Calculated properties

At the PBEsol ΔSCF on r2SCAN+rVV10 geometries level, an N atom (bonded to 2 C and Hf, and to Hf of the surface; N-C 1.47 Å, N-Hf 2.28 Å, N-surface Hf 2.29 Å) of intact adsorbed HfCp(NMe2)3 on clean monoclinic HfO2(-111) surface (coverage = 0.76/nm2) (remark: not checked against measurements) shows a core-level N 1s binding-energy shift relative to N bonded to 2 C and Hf in gaseous HfCp(NMe2)3, a mean over 3 such atoms of 0.03 eV. According to r2SCAN ΔSCF on r2SCAN+rVV10 geometries, an N atom (in a molecule with no bond to the surface; bonded to 2 C and Si; accepting an H bond from N) of intact adsorbed SiMe3(NMe2) on amorphous Si3N4 with NH2 and NH surface densities of 4.3 and 4.3 nm⁻², respectively (coverage = 0.86/nm2) (remark: not checked against measurements; one small patch, and a learned potential made the glass; the surface is metastable, as it has a lower form) has a ΔE_B(N 1s) relative to N bound to one Si and 2 C in gaseous (CH3)3SiN(CH3)2 of -0.56 eV, a N 1s BE shift (initial-state only, vs. N bound to 2 C and Si in TMSDMA gas) of 0.44 eV and a N 1s binding energy shift due to final-state screening (reference: nitrogen attached to 2 C and one Si in an isolated SiMe3(NMe2) molecule) of -1.00 eV.